First-principles data

Crystal, Symmetry, Case, Method, WF [eV]
(110)-oriented Si2 Te1 Zr5 surface, I4/mcm, "Zr₂Te₂-terminated, with 2 Zr beneath", r2SCAN, 3.2